Calculated properties

| Compound | Symmetry | Case | Method | Remark | Result |
|---|---|---|---|---|---|
| gas-phase reaction Cu(OMe) → Cu + OMe | - | - | a collision-limit estimate on ωB97M(2)//PBE0-D3(BJ) | not checked against measurements | log10 k∞ (s⁻¹), upper bound, 200 °C -12.0; log10 k∞ (s⁻¹), upper bound, 300 °C -7.2; log10 k∞ (s⁻¹), upper bound, 400 °C -3.8 |
| gas-phase reaction SiCl(CH3)3 + Si(OCH3)(OSiH3)3 → Si(CH3)3(OSi(OSiH3)3) + CH3Cl | - | second reactant: a molecular model of a methoxy group; surface modeled: silica | ωB97M-V on a saddle from the learned potential OrbMol-v2 | not checked against measurements; DFT didn't confirm this saddle | relative electronic energy of the singlet TS for step 1 of 2 (separated reactants taken as zero) 105.0 kJ mol⁻¹ |
| non-polar orthorhombic (Pbcn) HfO2 with Ca on 3.12% of the cation sites and compensating vacancies on 1.56% of the O sites | - | clamped to the polar phase's (111) plane at +3% biaxial strain, in its own lowest orientation, one quasi-random Hf31CaO63 cell | r2SCAN | not checked against measurements | shortest lattice parameter of the pseudocubic cell 5.037 Å; intermediate pseudocubic lattice parameter 5.220 Å; longest pseudocubic axis 5.573 Å |
| intermetallic Al3Ni | No. 62 | antisite Ni on the Al sublattice, one of 4 equivalent .m. sites per conventional cell | RPBE + dilute-defect thermodynamics | not checked against measurements | apparent activation energy of defect formation at 300 °C in the perfectly stoichiometric compound 1.29 eV; E_f^eff (300 °C, 0.2 at.% excess Al) 2.59 eV; E_f^eff (300 °C, 0.2 at.% excess Ni) 0.32 eV |
| the gas-phase dissociation SiHBrI2⁺ (rearranged) → SiBrI2⁺ + H | - | - | ωB97M-V//ωB97X-D3(BJ) | not checked against measurements | E_diss at 0 K 1.60 eV |
| otherwise H-terminated Al0.25Ga0.75N(0001) | - | reaction NH2* + H* → NH3(g) (recombinative desorption) at two neighbouring top atoms (Ga-NH2 and Ga-H), three out of four top-layer atoms carry H, 1.04 nm² simulation cell | r²SCAN+rVV10 | this method missed its lab check on barriers; one random arrangement of the alloy; the surface rearranged as it relaxed | ΔE‡ 1.60 eV; barrier for the back reaction of the adsorbed products 0.49 eV; maximum uphill energy along the full pathway through desorption, from any state to any later one 2.91 eV |
| amorphous InGaZnO4 cooled from the melt at 270 K/ps | - | O atom (neighbours Ga at 1.86 Å (which has 5 O), Ga at 1.87 Å (3 O), Zn at 1.95 Å (5 O); 3.23 Å from the defect) at an O vacancy (charge 0; the missing O was bonded to 1 In, 2 Ga and 1 Zn; nearest metals Ga at 1.5 Å, Zn at 1.7 Å, Ga at 2.4 Å, In at 2.5 Å and In at 3.5 Å) | LAK on r²SCAN geometries | such values missed their lab check; a learned potential made the glass; the sign means little, as η is near 1 | C_Q(¹⁷O) 4.95 MHz; quadrupolar asymmetry 0.93 |
| gaseous 1,3-dimethylimidazol-2-ylidene (IMe) | - | C atom (bonded to H, C and N; one of 2 alike), free gas-phase molecule | r²SCAN ΔSCF on r²SCAN+rVV10 geometries | - | vacuum-referenced C 1s core-level binding energy calibrated against one experimental peak 290.88 eV; carbon 1s core-electron binding energy shift (ΔCEBE) from C bonded to 4 H in gaseous CH4 0.04 eV; initial-state term of ΔEB(C 1s) relative to C attached to 4 H in CH4 gas 1.32 eV; final-state effect on the C 1s core-electron binding energy shift from C bonded to 4 H in gaseous CH4 -1.28 eV |
| amorphous indium gallium zinc oxide with an atomic ratio of In:Ga:Zn = 1:2:1 | - | O atom (of a hydroxyl; neighbours Zn at 2.03 Å (which has 4 O), In at 2.14 Å (6 O), In at 2.44 Å (6 O); H at 0.973 Å; 0.97 Å from the defect) at interstitial H (charge +1; as a hydroxyl; nearest metals Zn at 2.4 Å, In at 2.6 Å, In at 2.6 Å, Ga at 2.9 Å and Ga at 3.0 Å) | r²SCAN ΔSCF | a learned potential made the glass; without the cell's charged background, about 0.2 eV higher per unit of positive charge | ΔEB(O 1s) with respect to the pristine-film O average 1.01 eV |
| CuAl | C2/m | (110) surface, outer planes as cut: Al/Al/Al/Cu at depths of 0.0/0.5/0.9/1.4 Å, axes: 12.1 × 4.1 × 6.9 Å | optB88-vdW//rev-vdW-DF2 | not checked against measurements; the surface reconstructs far from this termination | work function Φ 4.37 eV |
| substrate-free Hf0.5Zr0.5O2 film with a thickness of 8 cation layers, cut parallel to the (101) plane of the polar Pca21 crystal | - | [001] polar axis, layer-by-layer Hf/Zr ordering, biaxial strain ε = +3%, adsorbate-free | LDA on r²SCAN+rVV10 geometries | not checked against measurements; includes the effect of the field from its faces' net charge; it may have no barrier to the lower form; only metastable | (E_slab − N·E_bulk)/(2A), with E_bulk at the same strain as the slab 1.789 J/m²; energy above the unstrained bulk P21/c phase 685.3 meV per cation |
| reaction Al(CH3)(Cp)* → Al(Cp)* + CH3* on Al-terminated RuAl(100) | - | - | harmonic transition-state theory on RPBE//rev-vdW-DF2 | the saddle has no imaginary mode on a rigid slab | log₁₀ of the forward rate constant kf (s⁻¹) at 200 °C 9.5; log₁₀ of the forward rate constant kf (s⁻¹) at 300 °C 10.2; log₁₀ of the forward rate constant kf (s⁻¹) at 400 °C 10.7; common logarithm of the rate constant of the back reaction in s⁻¹ per site, at 300 °C and unit coverages 7.2 |
| amorphous In-Ga-Zn oxide (In:Ga:Zn = 2:1:1) | - | O atom (bonded to 2 Ga and 1 Zn at 1.84 to 2.01 Å), defect-free, quenched sample 6 | r²SCAN with semicore states | such values missed their lab check; a learned potential made the glass | C_Q(¹⁷O) 4.66 MHz |
| clean Mo(110) | - | reaction benzaldehyde → C7H5O* + H* (by C-H scission), simulation cell cross-section 1.12 nm² | RPBE//r²SCAN+rVV10 | not checked against measurements | ΔE_rxn (separated reactants → adsorbed products, surface annealed) -2.26 eV |
| amorphous HfO2 surface with an OH density of 6.7 nm⁻² | - | reaction BuSH → SBu* + H* (by S-H scission; BuSH = butanethiol), surface cell area 1.19 nm², p = 10 Pa | transition-state theory on rev-vdW-DF2//r²SCAN+rVV10 | this method missed its lab check on sticking probabilities; one patch of a glass that a learned potential made; the product can fall back, so it assumes a further step that takes 1 s; the product is barely a minimum; with estimated vibrations | log₁₀ of the net reaction rate per surface site (s⁻¹) at 150 °C, side reactions ignored -6.3; log₁₀ of the net reaction rate per surface site (s⁻¹) at 250 °C, side reactions ignored -7.8; log₁₀ of the net reaction rate per surface site (s⁻¹) at 350 °C, side reactions ignored -8.8; log₁₀ of the net reaction rate per surface site (s⁻¹) at 450 °C, side reactions ignored -9.6 |
| isolated neutral P–Y atom pair | - | lowest state found, impact parameter b = 0, vs. Ecm | scalar-relativistic CCSD(T) | not checked against measurements | closest-approach distance at 3000 eV 0.3489 Å |
| CoSi (cobalt monosilicide) | No. 198 | freestanding 0.22 nm (100) film, thickness: 4 atomic layers, termination on both faces: Co/Si cut 0.87 Å above the next Co/Si layer, temperature: 300 K, current direction: less conductive in-plane <100> | RPBE on rescaled r²SCAN geometries | not checked against measurements; the relaxation wasn't fully converged; functionals differ widely on its moments | ballistic electrical conductance per unit transverse length 2.65 G₀/nm; area-specific ballistic conductance G_bal/A 0.921 ×10¹⁵ S/m²; bulk-normalized ballistic conductance per area 12.2; relative conductivity σ/σ_bulk (constant-τ approximation, same τ for both) 39.3; majority-spin fraction of the ballistic conductance 56 % |
| CH3C(ads) on Co(0001) | - | - | rev-vdW-DF2 | - | shortest interfacial C–Co bond, adsorbate C to surface Co 1.87 Å; carbon–carbon bond length in the adsorbate 1.49 Å; intramolecular C–H bond length of the adsorbed species 1.10 Å |
| clean In-adatom InN(0001)-(2×2) surface | - | reaction H2O(g) → OH* + H* (dissociative adsorption; OH goes to the In rest atom and H to the In adatom) at an adatom and the nearest rest atom (bare In and bare In), periodic surface cell, 1.30 nm² | rev-vdW-DF2//r²SCAN+rVV10 | r2SCAN+rVV10 missed its lab check on barriers; its electronic state is in doubt | relative energy of the transition state (zero = separated reactants) 0.03 eV |
| sphalerite-type cadmium telluride | - | Zn-for-Cd substitution, neutral charge state, defect density 1×10²⁰ cm⁻³ | r²SCAN + T-matrix and Boltzmann transport | this method missed its lab check; a lower structure may have been missed; this charge state may not be the stable one | average rate of phonon scattering by defects at 0.5 THz from bond-stiffness changes alone 0.099 ns⁻¹; average rate of phonon scattering by defects at 1 THz from bond-stiffness changes alone 7.0 ns⁻¹; average rate of phonon scattering by defects at 1.5 THz from bond-stiffness changes alone 23 ns⁻¹ |
| interstitial H in amorphous In-Ga-Zn oxide (In:Ga:Zn = 3:2:1) | - | - | HSE06 | a learned potential made the glass; not checked against measurements; the RPA puts such levels lower in energy | sample-to-sample spread (1σ) in the +1/-1 transition level, with each charge at its most stable site and only the hydride form at charge -1 0.14 eV |
| shorted MIM structure with iridium-terminated IrAl(001) plates and a (001)-oriented P4mm BaTiO3 insulator | - | 16 cation planes thick, ending in TiO2 below and BaO above, CsCl-type IrAl strained to fit the film, abrupt single-domain model, polarized toward the top interface | PBEsol on r²SCAN+rVV10 geometries | not checked against measurements; the electrode is strained by up to 6.2%; a band edge may be pinned at the Fermi level | out-of-plane E-field in the film (negative if depolarizing) 1.2 MV/cm |
| amorphous indium gallium zinc oxide with an atomic ratio of In:Ga:Zn = 10:1:1 | - | In atom (bonded to 5 O at 2.06 to 2.17 Å), defect-free, melt-quenched sample 1 | r2SCAN | such values missed their lab check, which had only other elements; a learned potential made the glass | ¹¹⁵In quadrupolar coupling constant C_Q -150 MHz; quadrupolar asymmetry 0.61 |
| intact In–O bond near the amorphous HfO2/amorphous In2O3 interface | - | 0.5 Å into the amorphous In2O3 from interface 1, total charge 0, reaction: among the atoms of In-O + H2, a step that breaks In-O, In-O, In-O, In-O, In-O, In-O and H-H and forms In-O, In-O, In-O, In-H, In-H, In-O, In-O, In-O and O-H | HSE06 | one path at one site in one model; may include a change elsewhere in the stack; not checked against measurements | ΔE_rxn -0.85 eV |
| gas-phase reaction IrBr4 → IrBr3 + Br | - | - | PBE0-D3(BJ) | a ground state's spin is unsure | r(Ir-Br), leaving ligand, reactant geometry 2.336 Å; overall Wiberg-Mayer bond order between the leaving ligand and the rest of the complex 0.86; relaxed force constant of the bond that breaks 231 N/m; Bader charge of the leaving ligand in the reactant -0.20 e; unrelaxed electronic dissociation energy 260 kJ mol⁻¹ |
| substrate-free ZrO2 film with a thickness of 5 cation layers, cut parallel to the (001) plane of the polar Pca21 crystal | - | bare slab, polar direction along c, face labels follow the polarization of the bulk-truncated structure | r²SCAN+rVV10 | not checked against measurements; the film left that phase as it relaxed, and what it became depends on the search | surface excess energy per unit area relative to the parent crystal, averaged over both sides 2.086 J/m²; excess energy over the monoclinic bulk crystal (space group P21/c) 730.0 meV per cation; vacuum level offset ΔE_vac (positive polar face minus negative polar face) -0.24 eV |
| MoO2(NH2)Br2 on Mo/N-terminated β-Mo2N(001) | - | - | rev-vdW-DF2 | - | sum of net atomic Bader charges over the adsorbate -1.60 e; ΔΦ_ads at an area of 1.08 nm² per adsorbate 1.29 eV; highest harmonic wavenumber of the adsorbate 3438 1/cm |
| monoclinic gallium oxide | - | Si-for-Ga substitution complexed with a N-for-O substitution, global-minimum configuration found for each charge state | HSE06 | the pair may not be bound; the supercell may bias an open shell's anisotropy; its two charges lie on unlike sites or axes; not checked against measurements | (+1/0) charge transition level above the VBM at -1.5% hydrostatic volume change 1.907 eV; (+1/0) charge transition level above the VBM at +1.5% hydrostatic volume change 1.931 eV; thermodynamic transition level ε(+1/0) relative to the valence band maximum under -2% biaxial strain in the (001) plane 1.855 eV; thermodynamic transition level ε(+1/0) relative to the valence band maximum under +2% biaxial strain in the (001) plane 1.898 eV; CTL (+1/0) referenced to the valence band edge at -1% strain, uniaxial loading along [100] 1.936 eV; CTL (+1/0) referenced to the valence band edge at +1% strain, uniaxial loading along [100] 1.900 eV |
| diamond cubic silicon | No. 227 | substitutional N impurity complexed with a substitutional Al impurity, spin-1/2 center with charge -1, near-Cs symmetry | DD-PBE0 on HSE06 geometries | - | total spin population on the Al atoms 0.01 electrons; total spin population on the N atoms 0.08 electrons; total spin population on the Si atoms 0.91 electrons |
| α-cristobalite SiO2(101) slab terminated by 4.9 single Si–OH groups per nm² of surface | - | etch step (*O)3SiBr + HF(g) + H2O(g) → (*O)2SiBrF + *OH + H2O(g) (HF breaking the Si-O back bond, with H2O as the proton's relay), supercell cross-section 1.63 nm² | HSE06-D3(BJ)//r²SCAN+rVV10 | - | calculated gap between the highest occupied and lowest unoccupied levels of the thin slab before reaction, including surface states 7.19 eV; slab valence band maximum (VBM) including surface states, relative to vacuum, before reaction -8.63 eV; pre-reaction lowest unoccupied energy level of the slab with respect to vacuum -1.44 eV; calculated thin-slab band gap including surface states after the reaction step and removal of any gaseous product 7.30 eV; slab HOMO energy vs. vacuum after reaction, with any gas-phase product removed -8.67 eV; lowest unoccupied energy level of the slab relative to vacuum after the reaction step and removal of any gaseous product -1.36 eV |
| BF(a) → B(a) + F(a) dissociation step on the Rh(211) facet | - | - | rev-vdW-DF2 | - | TS B···F distance (bond cleavage) 2.36 Å; abs(ν_imag) at the TS, rigid slab 155 1/cm; transition-state net Bader charge of the adsorbate -0.29 e; ZPE difference between transition state and initial state -0.03 eV |
| Si0.5Ge0.5(100)-(2×1) with one H per dimer atom, after I substitution of 4.9 H per nm² | - | 1.23 nm^2 surface supercell | r²SCAN+rVV10 | one random arrangement of the alloy; this method missed its lab check on level shifts | valence-band maximum (VBM) of the upper half-slab on the absolute vacuum scale -5.69 eV; lowest unoccupied state in the upper half of the slab, referenced to the vacuum level -4.34 eV |